TiSiC2 in P3m1, +2% biaxial strain in the (0001) plane, other dimensions held
functional: DFT (r2SCAN)
E(ε) − E(0): 12.15 meV per atom
average in-plane stress (tensile positive): 8.743 GPa